First-principles data

At the SCC-DFTB (tight binding) level, neutral interstitial silver in silver (Ag) (27-atom host supercell) shows a density of states within about 0.4 eV of the Fermi level of 0.297 states/eV per atom.
At the PBE+D3(BJ) level, a (010) slab of In₂AlPAs₂ [Cm] (d_slab = 6.2 Å) shows an electron affinity of 4.70 eV.
According to DFT (PBEsol), a (0001) slab of Ti₃S₄ [P6₃/m] (d_slab = 5.0 Å) (remark: doubtful) has a work function of 4.49 eV.
According to DFT (PBEsol), the (10-10) surface of RhCo [P63/mmc] (9.0 Å film) has a density of states within about 0.2 eV of the Fermi level of 1.473 states/eV per atom, a spin polarisation near the Fermi level of -32.50 % and a largest spin moment on one atom of 1.878 μB.